Task: estimate the MACE-MPA-0 (machine-learned potential) result for B2 HgMn.
Answer: formation energy per atom 0.29 eV atom⁻¹
Experimentally, it has a formation enthalpy of -1 kcal/mol.

Task: estimate the PBE+D3(BJ) result for monoclinic In$_{4}$Ga$_{2}$P$_{3}$As$_{3}$ [Cm, monoclinic] (remark: doubtful: it includes the strain energy of another functional's geometry).
Answer: formation energy per atom -0.23 eV atom⁻¹